Simulation summary

amorphous In-Ga-Zn oxide (In:Ga:Zn = 1:3:6), O atom (bonded to 1 In, 1 Ga and 2 Zn; 3.88 Å from the defect) at an O vacancy holding one H (charge -1; as H on metal; the missing O was bonded to 1 Ga and 3 Zn; nearest metals Ga at 1.8 Å, Zn at 2.0 Å, Zn at 2.0 Å, Zn at 2.6 Å and In at 3.3 Å)
functional: DFT-r2SCAN
remark: such values missed their lab check; a learned potential made the glass; it may ionize in a larger cell; metals trap two of the electrons, and in HSE06 such forms are almost never as stable as charge +1
oxygen-17 quadrupolar coupling C_Q: 2.72 MHz
quadrupolar asymmetry parameter ηQ: 0.76

a-Ga-Zn-O (cation ratio Ga:Zn = 5:1), O atom (bonded to 3 Ga; 2.61 Å from the defect) at interstitial H (charge -1; as H on metal; nearest metals Ga at 1.5 Å, Zn at 2.1 Å, Ga at 2.5 Å, Ga at 2.8 Å and Ga at 2.9 Å)
functional: HSE06 on r²SCAN geometries
remark: such values missed their lab check; a learned potential made the glass; usually not the lowest form at this charge
oxygen-17 quadrupolar coupling C_Q: 5.33 MHz

a-In-Ga-O (cation ratio In:Ga = 1:5), O atom (bonded to 3 Ga; 3.78 Å from the defect) at an O vacancy (charge +2; the missing O was bonded to 3 Ga; nearest metals Ga at 1.4 Å, Ga at 2.2 Å, Ga at 2.4 Å, Ga at 3.4 Å and Ga at 3.5 Å)
functional: DFT-r2SCAN
remark: such values missed their lab check; a learned potential made the glass; the structure isn't a minimum in HSE06; includes a lasting rearrangement of the glass
oxygen-17 quadrupolar coupling C_Q: 5.34 MHz
quadrupolar asymmetry parameter ηQ: 0.58

amorphous oxide with a metal composition of In:Ga:Zn = 2:1:2, O atom (bonded to 4 In; 3.40 Å from the defect) at an O vacancy holding two H (charge 0; as two H on metals; the missing O was bonded to 1 In, 1 Ga and 1 Zn; nearest metals Ga at 1.7 Å, Zn at 2.1 Å, In at 2.2 Å, Zn at 3.4 Å and Ga at 3.5 Å)
functional: HSE06 on r²SCAN geometries
remark: such values missed their lab check; a learned potential made the glass
oxygen-17 quadrupolar coupling C_Q: -2.67 MHz

a-In-Zn-O (cation ratio In:Zn = 1:5), O atom (bonded to 2 In and 2 Zn; 3.40 Å from the defect) at an O vacancy holding one H (charge -1; as H on metal; the missing O was bonded to 2 In and 2 Zn; nearest metals Zn at 1.8 Å, In at 2.3 Å, In at 2.4 Å, Zn at 2.7 Å and Zn at 3.6 Å)
functional: HSE06 on r²SCAN geometries
remark: such values missed their lab check; a learned potential made the glass; it may ionize in a larger cell; metals trap two of the electrons, and in HSE06 such forms are almost never as stable as charge +1
oxygen-17 quadrupolar coupling C_Q: -2.86 MHz

glassy InGaZnO4, O atom (bonded to 2 In, 1 Ga and 1 Zn; 2.72 Å from the defect) at an O vacancy holding one H (charge -1; as H on metal; the missing O was bonded to 3 In and 1 Zn; nearest metals In at 1.7 Å, Zn at 1.7 Å, In at 2.1 Å, In at 2.5 Å and Ga at 3.6 Å)
functional: LAK on r²SCAN geometries
remark: such values missed their lab check; a learned potential made the glass; it may ionize in a larger cell; metals trap two of the electrons, and in HSE06 such forms are almost never as stable as charge +1; the sign means little, as η is near 1
oxygen-17 quadrupolar coupling C_Q: -2.33 MHz

amorphous In-Ga-Zn oxide (In:Ga:Zn = 1:1:4), O atom (bonded to 1 In and 3 Zn; 3.97 Å from the defect) at interstitial H (charge -1; as a hydroxyl; nearest metals Zn at 2.5 Å, Zn at 2.5 Å, Zn at 2.5 Å, Zn at 2.8 Å and Ga at 3.2 Å)
functional: HSE06 on r²SCAN geometries
remark: such values missed their lab check; a learned potential made the glass; it may ionize in a larger cell; metals trap two of the electrons, and in HSE06 such forms are almost never as stable as charge +1
oxygen-17 quadrupolar coupling C_Q: -2.52 MHz

a-In-Zn-O (cation ratio In:Zn = 2:1), O atom (bonded to 2 In and 2 Zn; 2.40 Å from the defect) at interstitial H (charge -1; as a hydroxyl; nearest metals Zn at 2.5 Å, Zn at 2.7 Å, In at 2.7 Å, In at 3.0 Å and In at 3.0 Å)
functional: LAK on r²SCAN geometries
remark: such values missed their lab check; a learned potential made the glass; the structure isn't a minimum in HSE06; it may ionize in a larger cell; metals trap two of the electrons, and in HSE06 such forms are almost never as stable as charge +1; includes a lasting rearrangement of the glass
oxygen-17 quadrupolar coupling C_Q: 2.71 MHz

a-In-Ga-O (cation ratio In:Ga = 2:1), O atom (bonded to 2 In and 1 Ga at 1.87 to 2.13 Å), undefected host, quenched structure no. 6
functional: HSE06 on r²SCAN geometries
remark: such values missed their lab check; a learned potential made the glass
oxygen-17 quadrupolar coupling C_Q: 5.17 MHz

amorphous oxide with a metal composition of In:Ga:Zn = 2:1:1, O atom (bonded to 2 In and 1 Zn; to 3 In and 1 Zn without the defect; 2.78 Å from the defect) at an O vacancy with one H 3.4 Å away (charge -1; as H on metal; the missing O was bonded to 3 In and 1 Zn; the metals nearest to the vacant site are Ga at 1.6 Å, In at 1.7 Å, In at 2.4 Å, Zn at 3.0 Å and In at 3.6 Å)
functional: HSE06 on r²SCAN geometries
remark: such values missed their lab check; a learned potential made the glass; metals trap two of the electrons, and in HSE06 such forms are almost never as stable as charge +1
oxygen-17 quadrupolar coupling C_Q: 4.94 MHz

amorphous In-Ga oxide (In:Ga = 3:1), O atom (bonded to 2 In and 2 Ga; 3.93 Å from the defect) at an O vacancy (charge 0; the missing O was bonded to 4 In; nearest metals In at 1.8 Å, In at 2.0 Å, In at 2.4 Å, In at 2.6 Å and In at 3.3 Å)
functional: HSE06 on r²SCAN geometries
remark: such values missed their lab check; a learned potential made the glass; it may ionize in a larger cell
oxygen-17 quadrupolar coupling C_Q: 3.24 MHz

amorphous Ga-Zn oxide (Ga:Zn = 1:5), O atom (of a hydroxyl; neighbours Zn at 1.94 Å (which has 4 O), Zn at 2.01 Å (4 O), Zn at 2.10 Å (4 O); H at 0.994 Å; 0.99 Å from the defect) at interstitial H (charge +1; as a hydroxyl; nearest metals Zn at 2.5 Å, Ga at 2.5 Å, Zn at 2.5 Å, Zn at 2.6 Å and Zn at 2.7 Å)
functional: LAK on r²SCAN geometries
remark: such values missed their lab check; a learned potential made the glass
oxygen-17 quadrupolar coupling C_Q: -4.53 MHz
quadrupolar asymmetry parameter ηQ: 0.72

amorphous oxide with a metal composition of In:Ga:Zn = 10:1:1, O atom (bonded to 3 In; 3.66 Å from the defect) at interstitial H (charge -1; as H on metal; nearest metals In at 1.8 Å, Ga at 2.3 Å, In at 2.9 Å, In at 2.9 Å and In at 3.7 Å)
functional: LAK on r²SCAN geometries
remark: such values missed their lab check; a learned potential made the glass; usually not the lowest form at this charge
oxygen-17 quadrupolar coupling C_Q: 4.45 MHz

a-In-Ga-O (cation ratio In:Ga = 1:1), O atom (bonded to 2 In and 1 Ga at 1.91 to 2.12 Å) (the lower in coupling of 2 such), undefected host, quenched structure no. 8
functional: DFT-r2SCAN
remark: such values missed their lab check; a learned potential made the glass
oxygen-17 quadrupolar coupling C_Q: 3.80 MHz
quadrupolar asymmetry parameter ηQ: 0.61

a-Ga-Zn-O (cation ratio Ga:Zn = 1:2), O atom (bonded to 4 Zn at 1.94 to 2.04 Å), undefected host, quenched structure no. 4
functional: HSE06 on r²SCAN geometries
remark: such values missed their lab check; a learned potential made the glass
oxygen-17 quadrupolar coupling C_Q: -1.48 MHz

amorphous oxide with a metal composition of In:Ga:Zn = 1:4:1, O atom (bonded to 2 Ga and 1 Zn at 1.80 to 1.98 Å), undefected host, quenched structure no. 3
functional: DFT-r2SCAN
remark: such values missed their lab check; a learned potential made the glass
oxygen-17 quadrupolar coupling C_Q: -4.88 MHz
quadrupolar asymmetry parameter ηQ: 0.76

a-Ga-Zn-O (cation ratio Ga:Zn = 2:1), O atom (bonded to 2 Ga and 1 Zn; 3.23 Å from the defect) at interstitial H (charge +1; as a hydroxyl; nearest metals Ga at 2.3 Å, Ga at 2.6 Å, Ga at 2.7 Å, Ga at 3.1 Å and Ga at 3.3 Å)
functional: LAK on r²SCAN geometries
remark: such values missed their lab check; a learned potential made the glass; includes a lasting rearrangement of the glass
oxygen-17 quadrupolar coupling C_Q: 6.04 MHz

amorphous oxide with a metal composition of In:Ga:Zn = 3:2:1, O atom (bonded to 2 In and 2 Ga; 2.59 Å from the defect) at an O vacancy holding one H (charge +1; as H on metal; the missing O was bonded to 2 In, 1 Ga and 1 Zn; nearest metals Ga at 1.8 Å, Zn at 2.1 Å, In at 2.2 Å, In at 2.5 Å and In at 3.4 Å)
functional: HSE06 on r²SCAN geometries
remark: such values missed their lab check; a learned potential made the glass
oxygen-17 quadrupolar coupling C_Q: -2.04 MHz

a-In-Ga-O (cation ratio In:Ga = 1:2), O atom (bonded to 4 Ga; to 3 Ga without the defect; 2.31 Å from the defect) at interstitial H (charge -1; as H on metal; nearest metals Ga at 1.5 Å, Ga at 1.9 Å, Ga at 2.8 Å, In at 3.0 Å and Ga at 3.1 Å)
functional: HSE06 on r²SCAN geometries
remark: such values missed their lab check; a learned potential made the glass; usually not the lowest form at this charge
oxygen-17 quadrupolar coupling C_Q: 4.31 MHz

amorphous oxide with a metal composition of In:Ga:Zn = 1:1:2, O atom (bonded to 2 In and 2 Zn; 3.38 Å from the defect) at interstitial H (charge +1; as a hydroxyl; nearest metals Ga at 2.5 Å, In at 2.7 Å, Zn at 2.7 Å, Zn at 2.7 Å and Zn at 2.9 Å)
functional: HSE06 on r²SCAN geometries
remark: such values missed their lab check; a learned potential made the glass
oxygen-17 quadrupolar coupling C_Q: 2.57 MHz

amorphous oxide with a metal composition of In:Ga:Zn = 2:1:3, O atom (bonded to 1 In and 3 Zn; 3.29 Å from the defect) at interstitial H (charge -1; as H on metal; nearest metals Zn at 1.7 Å, In at 1.9 Å, Zn at 2.9 Å, Zn at 3.4 Å and Ga at 3.5 Å)
functional: DFT-r2SCAN
remark: such values missed their lab check; a learned potential made the glass; usually not the lowest form at this charge; includes a lasting rearrangement of the glass
oxygen-17 quadrupolar coupling C_Q: 3.00 MHz
quadrupolar asymmetry parameter ηQ: 0.53

amorphous In-Ga-Zn oxide (In:Ga:Zn = 2:3:1), O atom (bonded to 1 Ga and 2 Zn; 3.53 Å from the defect) at an O vacancy (charge 0; the missing O was bonded to 1 In and 2 Ga; nearest metals In at 1.3 Å, Ga at 1.8 Å, Ga at 2.4 Å, In at 3.3 Å and Zn at 3.5 Å)
functional: DFT-r2SCAN
remark: such values missed their lab check; a learned potential made the glass
oxygen-17 quadrupolar coupling C_Q: 4.73 MHz
quadrupolar asymmetry parameter ηQ: 0.64

glassy Ga2O3, O atom (bonded to 3 Ga; 2.63 Å from the defect) at an O vacancy with one H 3.0 Å away (charge -1; as H on metal; the missing O was bonded to 3 Ga; the metals nearest to the vacant site are Ga at 1.0 Å, Ga at 1.8 Å, Ga at 2.5 Å, Ga at 3.0 Å and Ga at 3.2 Å)
functional: DFT-r2SCAN
remark: such values missed their lab check; a learned potential made the glass; metals trap two of the electrons; includes a lasting rearrangement of the glass
oxygen-17 quadrupolar coupling C_Q: 5.83 MHz
quadrupolar asymmetry parameter ηQ: 0.49

amorphous oxide with a metal composition of In:Ga:Zn = 3:1:1, O atom (bonded to 1 In, 1 Ga and 2 Zn; 2.92 Å from the defect) at interstitial H (charge -1; as H on metal; nearest metals In at 1.9 Å, In at 2.2 Å, Ga at 2.8 Å, Zn at 2.9 Å and In at 2.9 Å)
functional: DFT-r2SCAN
remark: such values missed their lab check; a learned potential made the glass; usually not the lowest form at this charge
oxygen-17 quadrupolar coupling C_Q: -3.08 MHz
quadrupolar asymmetry parameter ηQ: 0.57